First-principles data

BeS (110) with a BaPd (010) overlayer; r2SCAN+rVV10; minimum atom–atom distance between film and substrate 3.15 angstrom; interface dipole -1.30 eV
Fm-3m Ag(110) on R-3m NaYS2(10-14), fit 4; r2SCAN+rVV10; minimum atom–atom distance between film and substrate 2.52 angstrom; interface dipole 1.06 eV